First-principles data

With rev-vdW-DF2, we obtain for Mo((CH3)3CN)2(N(CH3)2)2 adsorbed on Mo(110) precovered with 1.7 N(CH3)2 per nm² (lateral cell area: 1.75 nm²) a shortest molybdenum-molybdenum bond from adsorbate to surface of 2.66 Å, a shortest H-Mo distance (adsorbate H, surface Mo) of 2.17 Å, a shortest N-Mo distance (adsorbate N, surface Mo) of 1.99 Å, a max. C-C bond length (adsorbate) of 1.54 Å, a length of the longest Mo-N bond within the adsorbed species of 2.39 Å and a length of the longest C-N bond within the adsorbed species of 1.48 Å.